[r2SCAN] Zr3Mo3GeP2 (space group P-62m): root-mean-square Fermi velocity = 2.45 10⁵ m/s, ratio of the highest to the lowest plasma frequency = 1.66
[r2SCAN] Ni₃BiS₃ (space group #5): root-mean-square Fermi velocity = 2.35 10⁵ m/s, ratio of the middle to the lowest plasma frequency = 1.7
[r2SCAN] Ru₃YSi₂ (space group #191): root-mean-square Fermi velocity = 5.60 10⁵ m/s
[r2SCAN] NbTaS (space group #129): root-mean-square Fermi velocity = 3.40 10⁵ m/s
[r2SCAN] Nb2Pt (space group Cmmm): root-mean-square Fermi velocity = 3.07 10⁵ m/s
[r2SCAN] NbNi2Ir (space group Pmmn): root-mean-square Fermi velocity = 2.61 10⁵ m/s, ratio of the highest to the lowest plasma frequency = 1.01
[r2SCAN] Pt₂ThYGe₄ (space group #71): root-mean-square Fermi velocity = 5.25 10⁵ m/s
[r2SCAN] Sr2PtN (space group Cmcm): root-mean-square Fermi velocity = 4.23 10⁵ m/s, ratio of the highest to the middle plasma frequency in r2SCAN = 5.6
[r2SCAN] Ga₂Ca₂As (space group #164): root-mean-square Fermi velocity = 3.30 10⁵ m/s, ratio of the middle to the lowest plasma frequency = 1.0
[r2SCAN] Y₄Ge₃ (space group #220): root-mean-square Fermi velocity = 3.02 10⁵ m/s
[r2SCAN] Mn2AuZn (space group Fm-3m): root-mean-square Fermi velocity = 6.07 10⁵ m/s
[r2SCAN] NiBaS₂ (space group #129): root-mean-square Fermi velocity = 2.46 10⁵ m/s, ratio of the middle to the lowest plasma frequency = 2.0